Calculated properties

revPBE predicts that GaInAl2N4 (space group P4/mmm) (P = 2 GPa) has a conduction-band effective mass of 0.27 m_0.
MACE-MPA-0+D3(BJ) (machine-learned potential) gives Rb2CdSeSO6 (space group R-3m) (R-3m order with 0% unlike pairs) an E − E(R3m ordering) of 0.495 meV atom⁻¹.
DFT (LDA) gives Sn2S2SeTe (space group P3m1) (+2.25% shear, axes [11-20] and [1-100]) a DOS near E_F (about ±0.2 eV) of 0.241 states/eV per atom.
Stillinger-Weber (force field) predicts that HgZn5SeTe5 (space group P3m1) (remark: without LO-TO splitting) has a highest optical phonon frequency at Γ of 300 cm⁻¹.